Compound & Symmetry & Case & Method & Specific surface energy [J/m²] \\
\hline
lithium nickel vanadate (LiNiVO₄) & P4₃22, #95 & (110) surface & r²SCAN & 0.96 \\